With r²SCAN+rVV10, we obtain for YMnTe4 [P4/nmm] a minimum plasma energy over polarizations of 0.03 eV, a plasma frequency anisotropy ω_p,mid/ω_p,max along the principal axes of 1, a planar-surface α_s of 50 %, a luminous transmittance in daylight (10 nm film) of 70 %, a localised surface plasmon Q factor (−ε_1/ε_2) for 633 nm light of 0.00 and a reflectance (633 nm) of 43 %.
Calculations on Na4AuO [Cmcm] with r2SCAN yield a minimum plasma energy over polarizations of 1.71 eV, a plasma frequency anisotropy ω_p,mid/ω_p,max along the principal axes of 0.81, a planar-surface α_s of 70 %, a localised surface plasmon Q factor (−ε_1/ε_2) for 1550 nm light of 0.09, a reflectance (1550 nm) of 43 % and a difference in reflectivity between polarization directions at a wavelength of 1550 nm of 53 points.
With r2SCAN, we obtain for Hf2N2Cl [P-3m1] a minimum plasma energy over polarizations of 1.56 eV, a plasma frequency anisotropy ω_p,mid/ω_p,max along the principal axes of 1, a planar-surface α_s of 57 %, a luminous transmittance in daylight (10 nm film) of 86 %, a localised surface plasmon Q factor (−ε_1/ε_2) for 633 nm light of 0.00 and a reflectance (633 nm) of 32 %.
Calculations on lanthanum iron phosphide (LaFe4P12) [Im-3, no. 204] (wavelength: 633, thickness: 10) with r2SCAN yield a minimum plasma energy over polarizations of 1.60 eV, a plasma frequency anisotropy ω_p,mid/ω_p,max along the principal axes of 1, a reflectance (633 nm) of 48 %, a localised surface plasmon Q factor (−ε_1/ε_2) for 633 nm light of 0.00, a perceptual lightness L* of 75 and an a* (CIE 1976 L*a*b*) of 1.
Calculations on ScZr3Ru4 [Im-3m] (wavelength: 1550, thickness: 10) with r2SCAN yield a minimum plasma energy over polarizations of 5.26 eV, a plasma frequency anisotropy ω_p,mid/ω_p,max along the principal axes of 1, a reflectance (1550 nm) of 74 %, a localised surface plasmon Q factor (−ε_1/ε_2) for 1550 nm light of 0.95, a perceptual lightness L* of 76 and an a* (CIE 1976 L*a*b*) of 2.
With r2SCAN, we obtain for Mg3ScO4 [Pm-3m] a minimum plasma energy over polarizations of 4.00 eV, a plasma frequency anisotropy ω_p,mid/ω_p,max along the principal axes of 1, a planar-surface α_s of 36 %, a luminous transmittance in daylight (10 nm film) of 97 %, a localised surface plasmon Q factor (−ε_1/ε_2) for 633 nm light of 4.15 and a reflectance (633 nm) of 79 %.
Calculations on lithium strontium oxide (LiSrO) [P4/nmm, no. 129] with r2SCAN yield a minimum plasma energy over polarizations of 1.29 eV, a plasma frequency anisotropy ω_p,mid/ω_p,max along the principal axes of 1, a planar-surface α_s of 59 %, a luminous transmittance in daylight (10 nm film) of 85 %, a localised surface plasmon Q factor (−ε_1/ε_2) for 633 nm light of 0.00 and a reflectance (633 nm) of 13 %.
Calculations on copper tin sulfide (Cu7SnS8) [F-43m, no. 216] with r2SCAN yield a minimum plasma energy over polarizations of 2.94 eV, a plasma frequency anisotropy ω_p,mid/ω_p,max along the principal axes of 1, a planar-surface α_s of 46 %, a luminous transmittance in daylight (200 nm film) of 7 %, a localised surface plasmon Q factor (−ε_1/ε_2) for 555 nm light of 0.00 and a reflectance (555 nm) of 6 %.